At the PET-MAD-S 1.6 (machine-learned potential) level, Cd2Hg3Zn3Se8 (P3m1, No. 156) shows an elastic tensor component C44 of 15.56 GPa, a ν_H of 0.342, an isotropic aggregate V_P of 3.419 km s⁻¹, a transverse sound velocity v_t of the polycrystalline aggregate of 1.674 km s⁻¹ and a Debye temperature from elastic constants of 187.1 K.
According to rigid-ion Morse (force field), Sr3Cr2O6 (I4/mmm) has an elastic tensor component C44 of 41.98 GPa, a ν_H of 0.323, an isotropic aggregate V_P of 5.847 km s⁻¹, a transverse sound velocity v_t of the polycrystalline aggregate of 2.990 km s⁻¹ and a Debye temperature from elastic constants of 412.4 K.